harmonic transition-state theory on optB88-vdW//rev-vdW-DF2 run on reaction O2* → 2 O* on Ru(0001) precovered with 1.3 dmbd per nm², 1.59 nm² cell, dmbd: 2,3-dimethylbutadiene (remark: the same calculation in rev-vdW-DF2 missed its lab check on clean surfaces' barriers; any barrier to entering the layer is left out) finished: log10 of the reactive sticking probability at 300 °C, assuming no blocking by the layer = 0.0
DFT (r2SCAN) run on Si3N4 (P63/m), cleavage on the (11-20) plane, β-Si3N4-type structure, a cut that shares one atomic plane's atoms between the two sides, with N outermost on both sides (remark: this cut was chosen for its relaxed work, and a flat one may break fewer bonds; on a k-mesh that may miss the band edges) finished: calculated band gap at large rigid separation = 0.00 eV
hybrid DFT (HSE06) run on interstitial H in amorphous Ga-Zn oxide (Ga:Zn = 1:5), mean over 19 sites with 3 Zn around the hydroxyl's O, Fermi level at the conduction band minimum, against ½H2 (remark: a learned potential made the glass; not checked against measurements) finished: E_form, charge state +1 = -0.49 eV
HSE06 on r2SCAN geometries run on amorphous InGaZnO4 with a low mass density of 5.53 g cm⁻³, O atom (neighbours Ga at 1.88 Å (which has 4 O), Zn at 2.02 Å (4 O), Zn at 2.04 Å (4 O), In at 2.23 Å (3 O); 4.66 Å from the defect) at an O vacancy holding one H (charge 0; as H on metal; the missing O was bonded to 3 In and 1 Ga; nearest metals Ga at 1.9 Å, In at 2.6 Å, In at 2.6 Å, In at 3.2 Å and Ga at 3.2 Å) (remark: a learned potential made the glass; this form is never the stable one in HSE06) finished: s contribution to the local spin moment in the PAW sphere = 0.006 electrons, p-orbital spin population in the atom's PAW sphere = 0.068 electrons